Calculated properties

formula, space group, system, functional, remark, result
gaseous GaH2(NH2), -, name: amidodihydridogallium, binary-encounter-Bethe (BEB) theory on G0W0 levels//ωB97X-D3(BJ), not checked against measurements, total electron-impact ionization cross section at 70 eV 6.75 Å²; total electron-impact ionization cross section at 100 eV 6.62 Å²; total electron-impact ionization cross section at 200 eV 5.47 Å²; total electron-impact ionization cross section at 500 eV 3.46 Å²; total electron-impact ionization cross section at 1000 eV 2.21 Å²
reaction H₂* → 2 H* on Mo(110) precovered with 2.3 PhEt per nm², -, "1.75 nm² cell, PhEt: ethylbenzene", harmonic transition-state theory on RPBE//rev-vdW-DF2, any barrier to entering the layer is left out, "log10 of the reaction probability per collision from the gas (300 °C, if the layer doesn't block it) -0.3"
"ZrO₂ (polar orthorhombic, No. 29) doped with Al on 3.12% of cation sites and Cl on 1.56% of anion sites", -, "unstressed, disorder represented by a single Zr₃₁AlO₆₃Cl quasirandom cell", HSE06 hybrid DFT, not checked against measurements, mean optical permittivity 4.65
amorphous In-Ga-Zn oxide (In:Ga:Zn = 10:1:1), -, "In atom (bonded to 5 O; 3.15 Å from the defect) at an O vacancy holding two H (charge 0; as two H on metals; the missing O was bonded to 2 In and 1 Ga; nearest metals In at 1.8 Å, In at 2.1 Å, Ga at 2.9 Å, In at 3.2 Å and In at 3.5 Å)", HSE06 on r2SCAN geometries, "such values missed their lab check, which had only other elements; a learned potential made the glass", quadrupole coupling C_Q of ¹¹⁵In -263 MHz
amorphous InGaZnO₄ with a surface OH density of 6.9 nm⁻², -, "band of the scissor of SiH2 bonded to two O (one mode per cell) at the reacting site after the step O-H* + O-SiH2(NEt2)* → (O)2SiH2* + HNEt2 (earlier: SiH2(NEt2)2 binds at O-H and loses NEt2 as HNEt2), simulation cell of 1.2 nm²", rev-vdW-DF2, "such values missed their lab check in r2SCAN+rVV10; one small patch, and a learned potential made the glass; the product may have lower forms", harmonic wavenumber 961 cm-1
alpha-Al₂O₃, R-3c, "lanthanum dopant on an aluminum site complexed with an yttrium dopant on an aluminum site, charge 0, atom: O with 4 Al at 1.89 to 2.14 Å and 1 La at 2.84 Å, 2.8 Å from the defect", r2SCAN meta-GGA, -, Bader charge of O (ground state) -1.67 e; change in the Bader charge of O (from the perfect crystal) 0.00 e
O-deficient site (V_O) with added S close to the a-Al₂O₃/a-InGa₃Zn₂O₈ interface, -, 0.3 Å from interface 1 on the amorphous InGa₃Zn₂O₈ side, TASK, one site in one model; the glass itself may hold the carrier; the passivant doesn't stay bonded at the defect; includes a wider rearrangement of the stack; an unsure charge correction; its depth differs with its charge; the same calculation in HSE06 missed its lab check, transition level above valence band of amorphous InGa3Zn2O8 (+6/0) 0.90 eV
zinc-blende AlP, F-43m, "tantalum dopant on an aluminum site, charge state +2, free-carrier scattering neglected, defect concentration 1 × 10²⁰ cm⁻³", PBEsol (partly with r2SCAN force constants) + T-matrix and Boltzmann transport, "the same calculation in r2SCAN missed its lab check on dopants that give free carriers; the defect's scattering is probably a little low; from a small supercell, whose images affect the defect strongly", mean phonon-defect scattering rate (1 THz) 2.4 ns⁻¹; mean phonon-defect scattering rate (1.5 THz) 30 ns⁻¹; mean phonon-defect scattering rate (2 THz) 440 ns⁻¹; mean phonon-defect scattering rate (3 THz) 130 ns⁻¹; mean phonon-defect scattering rate (4 THz) 120 ns⁻¹; mean phonon-defect scattering rate (6 THz) 88 ns⁻¹
pseudomorphic platinum on the bare (100) face of cubic-phase TaN, -, -, DFT (PBEsol), "the same calculation in r2SCAN+rVV10 missed its lab check on wetting; a layer relaxed to another structure in this method; includes a change of the substrate itself; a soft, vacancy-free slab, unlike the real crystal", energy per atom to add monolayer 3 from the unstrained bulk metal 0.17 eV
atomic Ti adsorbed on the Si-terminated surface of (110)-oriented C49 TiSi₂, -, surface atoms displaced to the lowest-energy structure found in the as-cut cell, DFT (PBEsol), "the same calculation in r2SCAN missed its lab check on pure metals' adatoms; its lowest form is Si vacancy plus Ti on Si's site plus 2 × Si adatom; a lower path may exist; a lower form of the defect may exist; uses lower magnetic states in which it wasn't relaxed; another, rearranged cut of this plane is lower; this form of the face wouldn't be stable in equilibrium", "migration barrier (across [001]) 1.93 eV; activation energy of diffusion, formation plus migration (across [001], stoichiometric crystal at 300 °C) 2.14 eV; saddle-point energy relative to the unreconstructed defect (across [001]) 1.39 eV"
ordered In₀.₂₅Al₀.₇₅As, P-43m, "chromium dopant on an indium site, chemically ordered alloy", DD-RSH-CAM, this method missed its lab check, lowest stable charge -1 e
NbC, Fm-3m, "in tension along [110], other stresses relaxed", r2SCAN meta-GGA, past the first instability in r2SCAN, true tensile stress (at 40% tensile strain) 59.7 GPa; true tensile stress (at 42.5% tensile strain) 59.3 GPa; true tensile stress (at 45% tensile strain) 58.5 GPa
β-Ga₂O₃, -, "selenium dopant on an oxygen site, O site with 4 Ga ligands, mean bond length 2.01 Å, net spin moment 0 μB when the charge is +4 and 1 μB when it is +3, metastable geometry at charge +3", HISS, it has rearranged away from the named sites; one charge is never the lowest (negative U); an unsure charge correction, mass-weighted displacement ΔQ between the charge states (+4/+3) 4.22 amu^½ Å; largest displacement of an atom between the charge states (+4/+3) 0.37 Å
hydrolytic Si–O bond scission by H₃O⁺ in aqueous acid for silicon oxynitride modeled as the Si(NH₂)(OH)₂-OSiH₃ cluster, -, "plus 3 explicit H2O, etchant conc. 1 M, proceeding associatively", ωB97M-V/SMD//B3LYP-D4, this method missed its lab check, electronic energy of the third transition state relative to the separated reactants (H transfer) -66.5 kJ/mol
amorphous In-Zn mixed oxide with a molar In-to-Zn ratio of 2:1, -, "In atom (neighbours O at 2.10, 2.20, 2.25, 2.27 and 2.42 Å; H at 1.80 Å; nearest metal In at 3.02 Å; 1.8 Å from the defect) at interstitial H (charge -1; as H on metal; nearest metals In at 1.8 Å, In at 1.9 Å, Zn at 2.9 Å, In at 3.0 Å and In at 3.2 Å)", HSE06 ΔSCF on r2SCAN geometries, "not checked against measurements; a learned potential made the glass; usually not the lowest form at this charge; without the cell's charged background, about 0.2 eV higher per unit of positive charge", core-level In 3d binding-energy shift (relative to its element's mean in the defect-free film) 0.16 eV
"Ge(111), with one H on each top Ge atom", -, "etch step (*Ge)GeBr3 + Br(g) → *Ge• + GeBr4(g) (Br• breaking the last Ge-Ge back bond; once the site has reacted with 2 HBr), 1.25 nm² cell", rev-vdW-DF2//r2SCAN+rVV10, r2SCAN+rVV10 missed its lab check on barriers; a barrierless path may exist; its electronic state is in doubt; semilocal DFT tends to lower or remove radicals' barriers, "activation barrier (from the adsorbed state) 0.33 eV; reverse barrier (from the adsorbed products) 1.71 eV; overall barrier (largest rise from any state to a later one, desorption included) 0.40 eV"